Calculated properties

transition-state theory on r2SCAN+rVV10 gives the etch step (*Ge)2(*GeH)Ge(NH2) + HF(g) → (*Ge)2GeF(NH2) + *GeH2 (HF breaking the Ge-Ge dimer bond) on Ge(100)-(2×1), with one H on each dimer atom (1.28 nm² cell) (remark: this method missed its lab check on barriers; a higher saddle may lie on the way) a log10 of the reaction rate per free site in s⁻¹ from the gas phase at 1 Torr and 250 °C of -4.3, a log10 of the reaction rate per free site in s⁻¹ from the gas phase at 1 Torr and 600 °C of -1.2, a log10 of the forward rate constant (s⁻¹) at 25 °C, starting from the adsorbed reactant of -12.4, a log10 of the forward rate constant (s⁻¹) at 250 °C, starting from the adsorbed reactant of -1.3 and a log10 of the forward rate constant (s⁻¹) at 600 °C, starting from the adsorbed reactant of 4.7.
transition-state theory on RPBE//r2SCAN+rVV10 predicts that the reaction O-SiMe2Cl* + NH3 → O-SiMe2(NH2)* + HCl (co-reactant's ligand exchange; following O-H* + SiMe2Cl2 → O-SiMe2Cl* + HCl; the grafted Si is bonded to one O of the surface) on α-cristobalite SiO2(101) at a hydroxyl coverage of 4.9 nm⁻² (one OH per silanol Si) (1.63 nm² cell) (remark: r2SCAN+rVV10 missed its lab check on barriers; a higher saddle may lie on the way) has a log10 of the reaction rate per free site (s⁻¹) from the gas phase at 1 Torr and 100 °C of -10.1, a log10 of the reaction rate per free site (s⁻¹) from the gas phase at 1 Torr and 200 °C of -7.8, a log10 of the reaction rate per free site (s⁻¹) from the gas phase at 1 Torr and 300 °C of -6.2, a log10 of the reaction rate per free site (s⁻¹) from the gas phase at 1 Torr and 400 °C of -5.1, a log_10 k(100 °C) for barrier crossing by the adsorbed reactant (k in s⁻¹) of -2.5 and a log_10 k(200 °C) for barrier crossing by the adsorbed reactant (k in s⁻¹) of 0.4.
transition-state theory on r2SCAN+rVV10 gives the reaction H2(g) + Cl* → H* + HCl(g) (exchange with a surface group; the molecule's H atom bonds to the surface group's Cl atom, and the rest of the molecule stays on the surface) at a surface Al atom on otherwise clean AlSb(110) (a neighbouring Sb bears H, 1.61 nm² cell) (remark: not checked against measurements) a log10 of the reaction rate per free site in s⁻¹ from the gas at 1 Torr and 400 °C of -8.7, a log10 of the reaction rate per free site in s⁻¹ from the gas at 1 Torr and 550 °C of -6.4 and a log10 of the reaction rate per free site in s⁻¹ from the gas at 1 Torr and 700 °C of -4.8.
transition-state theory on RPBE//r2SCAN+rVV10 gives the reaction GeH3SiH3(g) → GeH3* + SiH3* (dissociative adsorption) at the two atoms of one dimer (bare Si and bare Si) on otherwise saturated H/Si(001)-(2×1) surface (2.36 nm² cell) (remark: r2SCAN+rVV10 missed its lab check on barriers; a lower path may exist) a log10 of the reaction rate per free site (s⁻¹) from the gas phase at 1 Torr and 400 °C of -5.5, a log10 of the reaction rate per free site (s⁻¹) from the gas phase at 1 Torr and 600 °C of -3.8, a log10 of the reaction rate per free site (s⁻¹) from the gas phase at 1 Torr and 800 °C of -2.6 and a log10 of the reaction rate per free site (s⁻¹) from the gas phase at 1 Torr and 1000 °C of -1.8.
transition-state theory on r2SCAN+rVV10 gives the reaction Si-N-H* + WF6 → Si-N-WF5* + HF (next cycle's ligand exchange; following N-H* + SiCl4 → N-SiCl3* + HCl and then N-SiCl3* + NH3 → N-SiCl2(NH2)* + HCl and then N-SiCl2(NH2)* + NH3 → N-SiCl(NH2)2* + HCl and then N-SiCl(NH2)2* + NH3 → N-Si(NH2)3* + HCl; the grafted Si is bonded to one NH of the surface) on β-Si3N4(0001) functionalized with 6.0 NH2 and 6.0 NH per square nanometer (1.50 nm² cell) (remark: this method missed its lab check on barriers) a log10 of the reaction rate per free site (s⁻¹) from the gas phase at 1 Torr and 200 °C of 0.2, a log10 of the reaction rate per free site (s⁻¹) from the gas phase at 1 Torr and 300 °C of 0.1, a log10 of the reaction rate per free site (s⁻¹) from the gas phase at 1 Torr and 400 °C of 0.0, a log_10 k(100 °C) for barrier crossing by the adsorbed reactant (k in s⁻¹) of -1.0, a log_10 k(200 °C) for barrier crossing by the adsorbed reactant (k in s⁻¹) of 2.0 and a log_10 k(300 °C) for barrier crossing by the adsorbed reactant (k in s⁻¹) of 4.0.
transition-state theory on r2SCAN+rVV10 predicts that the reaction CH3Cl(g) → CH3* + Cl* (dissociative adsorption) at the two atoms of one dimer (bare Si and bare Si) on otherwise H-covered 3C-SiC(001)-2×1 (1.52 nm² cell) (remark: this method missed its lab check on barriers) has a log10 of the reaction rate per free site in s⁻¹ from the gas at 1 Torr and 1100 °C of 4.2, a log10 of the reaction rate per free site in s⁻¹ from the gas at 1 Torr and 1350 °C of 4.2, a log10 of the reaction rate per free site in s⁻¹ from the gas at 1 Torr and 1600 °C of 4.2, a base-10 logarithm of the rate constant (s⁻¹) at 1100 °C, with the adsorbed state as the initial state of 12.2, a base-10 logarithm of the rate constant (s⁻¹) at 1350 °C, with the adsorbed state as the initial state of 12.4 and a base-10 logarithm of the rate constant (s⁻¹) at 1600 °C, with the adsorbed state as the initial state of 12.6.
transition-state theory on HSE06-D3(BJ)//r2SCAN+rVV10 with a CCSD(T) cluster correction predicts that the reaction CH3(g) + H* → CH4(g) (abstraction by a radical) at a surface Ge atom next to Si on Si(001)-2×1 with H termination (2.36 nm² cell) (remark: r2SCAN+rVV10 missed its lab check on barriers) has a log10 of the reaction rate per free site (s⁻¹) from the gas phase at 1 Torr and 400 °C of 4.0, a log10 of the reaction rate per free site (s⁻¹) from the gas phase at 1 Torr and 600 °C of 4.2, a log10 of the reaction rate per free site (s⁻¹) from the gas phase at 1 Torr and 800 °C of 4.3 and a log10 of the reaction rate per free site (s⁻¹) from the gas phase at 1 Torr and 1000 °C of 4.4.